Simulation summary

Formula	Space group	Theory	Result
ZnGa2SnAs4	I-42m	DFT-PBEsol	shear modulus (Hill average) 37.20 GPa; Young's modulus (Hill average) 93.65 GPa; elastic constant C11 98.05 GPa; elastic constant C12 48.28 GPa; elastic constant C13 47.48 GPa; elastic constant C33 99.46 GPa
InGa4P2Bi3	I-4m2	MACE-MPA-0 (machine-learned potential)	shear modulus (Hill average) 19.00 GPa; Young's modulus (Hill average) 50.67 GPa; elastic constant C11 76.66 GPa; elastic constant C12 31.01 GPa; elastic constant C13 44.09 GPa; elastic constant C33 64.31 GPa
Ti2PtIn	P4/mmm	SevenNet-l3i5 (machine-learned potential)	shear modulus (Hill average) 29.22 GPa; Young's modulus (Hill average) 81.81 GPa; elastic constant C11 152.1 GPa; elastic constant C12 118.0 GPa; elastic constant C13 132.8 GPa; elastic constant C33 166.8 GPa
Cu2ZnSiSe2Te2	Fmm2	DFT-PBEsol	shear modulus (Hill average) 27.63 GPa; Young's modulus (Hill average) 72.59 GPa; highest zone-centre vibration of the computed cell 367.0 cm⁻¹; Poisson's ratio (Hill average) 0.313; longitudinal speed of sound in a polycrystal 4.244 km/s; transverse speed of sound in a polycrystal 2.212 km/s
AlGa3GeSb2Te	Cm	MACE-MPA-0 (machine-learned potential)	shear modulus (Hill average) 23.64 GPa; Young's modulus (Hill average) 60.98 GPa; highest zone-centre vibration of the computed cell 304.0 cm⁻¹; energy of mixing from Ga4GeSb2Te and Al4GeSb2Te in the I-42m structure -3.125 meV/atom; Poisson's ratio (Hill average) 0.290; longitudinal speed of sound in a polycrystal 4.024 km/s
Ba2Cu2HfSeS4	C2/m	MACE-MPA-0 (machine-learned potential)	shear modulus (Hill average) 25.32 GPa; Young's modulus (Hill average) 65.27 GPa; highest zone-centre vibration of the computed cell 302.5 cm⁻¹; energy of mixing from Ba2Cu2HfS5 and Ba2Cu2HfSe5 in the C2/m structure 5.889 meV/atom; Poisson's ratio (Hill average) 0.289; longitudinal speed of sound in a polycrystal 3.936 km/s
Cd2Hg2SeS3	C2	MACE-MPA-0+D3(BJ) (machine-learned potential)	shear modulus (Hill average) 12.09 GPa; Young's modulus (Hill average) 33.70 GPa; highest zone-centre vibration of the computed cell 266.1 cm⁻¹; energy of mixing from CdHgSe2 and CdHgS2 in the I-42d structure 1.128 meV/atom; Poisson's ratio (Hill average) 0.394; longitudinal speed of sound in a polycrystal 3.323 km/s
Li2BaI4	C2/m	PET-OMat-S (machine-learned potential)	shear modulus (Hill average) 3.25 GPa; Young's modulus (Hill average) 8.42 GPa; Poisson's ratio (Hill average) 0.297; longitudinal speed of sound in a polycrystal 1.778 km/s; transverse speed of sound in a polycrystal 0.955 km/s; elastic Debye temperature 90.00 K